Formula; Space group; Functional; Computed smallest direct gap [eV]
monoclinic Bi2LuO4F; C2/m; PBE0; 4.655